First-principles data

## LiScZr2O6 (R3)
DFT-LDA results
effective mass of electrons: 2.04 mₑ

## C2H6Se6 (P2_1/c), uniaxial ε_[010] = -1.5%, ε⊥ = 0
r²SCAN+D3(BJ) results
mh* (harmonic average over directions): 1.758 mₑ
strain-induced change in total energy: 0.172 meV per atom
σ (uniaxial, tension positive): -0.196 GPa

## Mn2Ni4PtPd (Pmmm), (001) in-plane biaxial strain of +2.25%, no out-of-plane cell relaxation
HISS results
computed VBM–CBM gap: 0.00 eV

## GeI3F (Pnma), at 4.5 GPa
HSE06+D3(BJ) results
average volume per atom: 28.4 A^3/atom

## ordered Cd0.5Zn0.5S0.25Se0.75 (P3m1)
PET-OMAD-S (machine-learned potential) results
average volume per atom: 24.4 A^3/atom

## Ta3W3Mo2 (Immm), uniaxial strain ∥ [001]: -2.4%
HSE06 hybrid DFT results
average volume per atom: 16.3 A^3/atom

## CrGaBr2F (P4/mmm), opposite spins on successive (001) layers
r2SCAN meta-GGA results
remark: doubtful: it includes the strain energy of another functional's geometry
energy referenced to the state obtained from a ferromagnetic (FM) initial guess: -11.53 meV per Cr atom

## BaGa4O7 (Pmn2_1), under biaxial strain of -1% in the (001) plane
r2SCAN meta-GGA results
computed VBM–CBM gap: 3.40 eV

## β-cristobalite silicon dioxide (I-42d), [100], [001] shear strain component = +6.75%
HSE06 hybrid DFT results
remark: doubtful
mh* (harmonic average over directions): 1.771 mₑ

## BeMnS2 (I-42d), at 4.5 GPa
HSE06 hybrid DFT results
computed VBM–CBM gap: 3.79 eV

## calcite-type gallium borate, keeping the IrBO3 lattice
RS-DDH results
photon energy at which the absorption coefficient reaches 10 μm⁻¹: 8.012 eV
reflectance at 589 nm: 7.461 %
RI at 589 nm: 1.752
k (589 nm): 0.000
RI at 193 nm: 1.992
k (193 nm): 0.054

## CaAgAs (P-6m2)
r2SCAN meta-GGA results
enthalpy of formation: -0.79 eV/atom

## BeZnSeTe (Ima2)
r²SCAN+D3(BJ) results
average volume per atom: 22.3 A^3/atom

## AlSe2 (P1), keeping the GaSe2 lattice
DFT (PBEsol) results
remark: doubtful: this method may have relaxed the cell to another structure than the given one
bulk modulus: 26 GPa

## Rb4ZrTiAs4 (I222)
HSE06 hybrid DFT results
computed VBM–CBM gap: 1.04 eV

## ZrW2AlC2 (P63/mmc)
DFT-LDA results
remark: doubtful: it includes the strain energy of another functional's geometry
enthalpy of formation: -0.38 eV/atom

## α-Ga4GeO8 (C2/m), uniaxial strain ∥ [010]: +3%
r2SCAN meta-GGA results
computed VBM–CBM gap: 2.81 eV

## ZnAl4As4Te (R3m)
MS2 results
mh* (harmonic average over directions): 0.343 mₑ

## Co3Al4 (I4/mmm)
r2SCAN meta-GGA results
bulk modulus: 147 GPa

## strontium hafnate (Cmcm), uniaxial ε_[100] = +2%, ε⊥ = 0
HSE06+BSE results
refractive index at 589 nm including excitonic effects: 1.798

## Mn2GeBr6 (C2/m)
PBEsol+DMFT results
computed VBM–CBM gap: 3.29 eV

## Cd5HgO6 (C2/m)
WC results
electronic DOS in a window of about ±0.4 eV centered on the Fermi energy: 0.298 states/eV per atom

## In2MnZnF6 (Fm-3m), -3% uniaxial strain along [110]
DFT (PBEsol) results
average volume per atom: 14.3 A^3/atom

## Zr3Ir2PdAl3 (P-62m)
HSEsol results
electronic DOS in a window of about ±0.2 eV centered on the Fermi energy: 0.316 states/eV per atom